First-principles data

Task: estimate the LAK on r2SCAN geometries result for an In atom (with a share of the trapped electrons; neighbours O at 2.15, 2.19, 2.24 and 2.24 Å; nearest metal Ga at 2.66 Å; 4.97 Å from the defect) at interstitial H (charge -1; as a hydroxyl; nearest metals Zn at 2.4 Å, Ga at 2.4 Å, In at 2.6 Å, In at 2.8 Å and Zn at 3.0 Å) in a-InGaZnO (In:Ga:Zn = 2:1:3) (remark: such values missed their lab check, which had only other elements; a learned potential made the glass; metals trap two of the electrons, and in HSE06 such forms are almost never as stable as charge +1; the sign means little, as η is near 1).
Answer: quadrupole coupling C_Q of ¹¹⁵In 244 MHz and field-gradient asymmetry η 0.99

Q: What does DFT-r2SCAN give for an In atom (bonded to 5 O; to 6 O without the defect; 2.64 Å from the defect) at an O vacancy (charge 0; the missing O was bonded to 2 In and 1 Ga; nearest metals Ga at 1.6 Å, In at 1.9 Å, In at 2.6 Å, Ga at 3.1 Å and In at 3.6 Å) in amorphous In-Ga oxide (In:Ga = 2:1) (remark: such values missed their lab check, which had only other elements; a learned potential made the glass)?
A: The quadrupole coupling C_Q of ¹¹⁵In is 242 MHz and the field-gradient asymmetry η is 0.27.

Q: What does DFT-r2SCAN give for an In atom (bonded to 6 O; 2.57 Å from the defect) at interstitial H (charge +1; as a hydroxyl; nearest metals In at 2.6 Å, In at 2.6 Å, In at 2.6 Å, In at 2.8 Å and In at 3.4 Å) in a-InZnO (In:Zn = 5:1) (remark: such values missed their lab check, which had only other elements; a learned potential made the glass)?
A: The quadrupole coupling C_Q of ¹¹⁵In is 105 MHz and the field-gradient asymmetry η is 0.21.

Task: estimate the HSE06 on r2SCAN geometries result for an In atom (bonded to 5 O and 1 H; to 6 O without the defect; 2.29 Å from the defect) at an O vacancy holding two H (charge +2; as one H on metal and a hydroxyl; the missing O was bonded to 2 In and 2 Ga; nearest metals Ga at 1.7 Å, In at 2.3 Å, In at 2.4 Å, Ga at 2.6 Å and In at 3.5 Å) in a-InGaZnO (In:Ga:Zn = 3:2:1) (remark: such values missed their lab check, which had only other elements; a learned potential made the glass).
Answer: quadrupole coupling C_Q of ¹¹⁵In 309 MHz

Task: estimate the LAK on r2SCAN geometries result for an In atom (bonded to 5 O; 3.59 Å from the defect) at an O vacancy (charge +2; the missing O was bonded to 4 In; nearest metals In at 2.1 Å, In at 2.4 Å, In at 2.4 Å, In at 2.7 Å and In at 3.6 Å) in a-InGaZnO (In:Ga:Zn = 10:1:1) (remark: such values missed their lab check, which had only other elements; a learned potential made the glass; the sign means little, as η is near 1).
Answer: quadrupole coupling C_Q of ¹¹⁵In -118 MHz

Task: estimate the LAK on r2SCAN geometries result for an In atom (bonded to 6 O; 3.63 Å from the defect) at interstitial H (charge -1; as H on metal; nearest metals In at 1.7 Å, In at 2.1 Å, In at 2.9 Å, Ga at 3.0 Å and In at 3.6 Å) in amorphous In-Ga oxide (In:Ga = 3:1) (remark: such values missed their lab check, which had only other elements; a learned potential made the glass; usually not the lowest form at this charge; includes a lasting rearrangement of the glass).
Answer: quadrupole coupling C_Q of ¹¹⁵In 156 MHz

Task: estimate the HSE06 on r2SCAN geometries result for an In atom (bonded to 6 O at 2.10 to 2.33 Å) in a-InZnO (In:Zn = 1:2) (pristine structure from quench run 7) (remark: such values missed their lab check, which had only other elements; a learned potential made the glass).
Answer: quadrupole coupling C_Q of ¹¹⁵In 249 MHz

Task: estimate the DFT-r2SCAN result for an In atom (with a share of the trapped electrons; neighbours O at 2.09, 2.21, 2.30 and 2.38 Å; nearest metal In at 3.06 Å; 1.84 Å from the defect) at an O vacancy with one H 2.8 Å away (charge -1; as H on metal; the missing O was bonded to 4 In; the metals nearest to the vacant site are In at 1.8 Å, In at 2.1 Å, In at 2.1 Å, In at 2.6 Å and In at 3.7 Å) in In2O3 (amorphous) (remark: such values missed their lab check, which had only other elements; a learned potential made the glass; it may ionize in a larger cell; metals trap two of the electrons, and in HSE06 such forms are almost never as stable as charge +1).
Answer: quadrupole coupling C_Q of ¹¹⁵In -237 MHz and field-gradient asymmetry η 0.60

Task: estimate the DFT-r2SCAN result for an In atom (bonded to 6 O at 2.09 to 2.30 Å) in a-InGaZnO (In:Ga:Zn = 2:3:1) (pristine structure from quench run 5) (remark: such values missed their lab check, which had only other elements; a learned potential made the glass; the sign means little, as η is near 1).
Answer: quadrupole coupling C_Q of ¹¹⁵In -109 MHz and field-gradient asymmetry η 0.98

Q: What does DFT-r2SCAN give for an In atom (bonded to 5 O; 3.18 Å from the defect) at an O vacancy holding one H (charge -1; as H on metal; the missing O was bonded to 3 In and 1 Zn; nearest metals Zn at 1.7 Å, In at 1.9 Å, In at 2.7 Å, Zn at 3.1 Å and In at 3.2 Å) in a-InGaZnO (In:Ga:Zn = 5:1:6) (remark: such values missed their lab check, which had only other elements; a learned potential made the glass; metals trap two of the electrons, and in HSE06 such forms are almost never as stable as charge +1)?
A: The quadrupole coupling C_Q of ¹¹⁵In is -187 MHz and the field-gradient asymmetry η is 0.77.

Task: estimate the LAK on r2SCAN geometries result for an In atom (bonded to 6 O; 3.97 Å from the defect) at interstitial H (charge +1; as a hydroxyl; nearest metals In at 2.6 Å, In at 2.7 Å, In at 2.7 Å, In at 3.0 Å and In at 3.1 Å) in a-InGaZnO (In:Ga:Zn = 4:1:1) (remark: such values missed their lab check, which had only other elements; a learned potential made the glass).
Answer: quadrupole coupling C_Q of ¹¹⁵In 227 MHz

Task: estimate the DFT-r2SCAN result for an In atom (neighbours O at 2.10, 2.12, 2.22, 2.29 and 2.33 Å; H at 1.90 Å; nearest metal In at 3.25 Å; 1.9 Å from the defect) at interstitial H (charge -1; as H on metal; nearest metals In at 1.9 Å, In at 2.0 Å, Zn at 2.7 Å, Ga at 2.9 Å and In at 3.4 Å) in a-InGaZnO (In:Ga:Zn = 3:1:1) (remark: such values missed their lab check, which had only other elements; a learned potential made the glass; usually not the lowest form at this charge).
Answer: quadrupole coupling C_Q of ¹¹⁵In 289 MHz and field-gradient asymmetry η 0.66